Computed values

amorphous HfO<sub>2</sub> with 6.7×10¹⁴ OH/cm², reaction O-H* + HfCp2Cl2 → O-Hf(C5H5)2Cl* + HCl (HfCp2Cl2 = dichlorobis(cyclopentadienyl)hafnium) at a full inhibitor layer of acetic acid (bound by AcOH + OH* → C2H3O2* + H2O; 6.7 per nm²), less one molecule per cell,, surface cell area 1.19 nm², p = 10 Pa; transition-state theory on ωB97M-V//r²SCAN+rVV10 (remark: not checked against measurements; a lower path may exist; a surface atom is drawn up, over an unknown barrier; an unconfirmed saddle; one patch of a glass that a learned potential made; with estimated vibrations); log10 k<sub>fwd</sub> (k<sub>fwd</sub> in s⁻¹, adsorbed reactant) at 250 °C -4.0
amorphous SiO<sub>2</sub> with 4.1×10¹⁴ OH/cm², reaction toluidine → C7H8N* + H* (by N-H scission, opening one of the surface's Si-O bonds; toluidine = p-toluidine), surface cell area 1.45 nm², p = 10 Pa; transition-state theory on ωB97M-V//r²SCAN+rVV10 (remark: r2SCAN+rVV10 missed its lab check on sticking probabilities; one patch of a glass that a learned potential made; the slab has a lower form; with estimated vibrations); log10 k<sub>fwd</sub> (k<sub>fwd</sub> in s⁻¹, adsorbed reactant) at 250 °C -1.6
a-Si<sub>3</sub>N<sub>4</sub> with an areal density of 4.3 per nm² for NH<sub>2</sub> and 4.3 per nm² for NH, reaction [C5H9O2]* + HfCl4 → Cl* + [C5H9O2]HfCl3 at a full inhibitor layer of pivalic acid (bound by tBuCOOH + NH2* → C5H9O2* + NH3; 3.4 per nm²), less one molecule per cell,, surface cell area 1.16 nm², p = 10 Pa; transition-state theory on optB88-vdW//r²SCAN+rVV10 (remark: not checked against measurements; an unconfirmed saddle; its edge-sharing tetrahedra may be unusually reactive; one patch of a glass that a learned potential made; the slab has a lower form; with estimated vibrations); log10 k<sub>fwd</sub> (k<sub>fwd</sub> in s⁻¹, adsorbed reactant) at 250 °C -4.7
clean (0001) surface of ruthenium, reaction [C4H9S]* + Ru(cymene)(chd) → [C4H9S]Ru(cymene)* + chd (Ru(cymene)(chd) = (1,3-cyclohexadiene)(p-cymene)ruthenium) at a full inhibitor layer of butanethiol (bound by BuSH → C4H9S* + ½ H2; 5.7 per nm²), less one molecule per cell,, surface cell area 1.57 nm², p = 10 Pa; transition-state theory on rev-vdW-DF2//r²SCAN+rVV10 (remark: not checked against measurements; from a constrained structure, not a true saddle; its electronic state is in doubt; with estimated vibrations); log10 k<sub>fwd</sub> (k<sub>fwd</sub> in s⁻¹, adsorbed reactant) at 250 °C -36.1
clean (110) surface of tungsten, reaction Mo(CO)6 → Mo(CO)5* + CO* at a full inhibitor layer of methanethiol (bound by MeSH → CH3S* + ½ H2; 8.1 per nm²), surface cell area 1.48 nm², p = 10 Pa; transition-state theory on optB88-vdW//r²SCAN+rVV10 (remark: not checked against measurements; a higher saddle may lie on the way; from a constrained structure, not a true saddle; other bonds change too; the inhibitors move aside, over an unknown barrier; the top may be a constrained point on the way into the layer; with estimated vibrations); log10 k<sub>fwd</sub> (k<sub>fwd</sub> in s⁻¹, adsorbed reactant) at 250 °C -20.5
amorphous Al2O3 with 7.2 OH per nm², reaction C3H9Si* + H2 → C3H10Si + H* at a full inhibitor layer of (dimethylamino)trimethylsilane (bound by SiMe3(NMe2) + H* → SiC3H9* + C2H7N; 2.7 per nm²), 1.11 nm² cell, gas at 10 Pa; transition-state theory on optB88-vdW//r²SCAN+rVV10 (remark: r2SCAN+rVV10 missed its lab check on layers' densities and losses; one patch of a glass that a learned potential made; the slab has a lower form; with estimated vibrations); log10 k<sub>fwd</sub> (k<sub>fwd</sub> in s⁻¹, adsorbed reactant) at 250 °C -13.9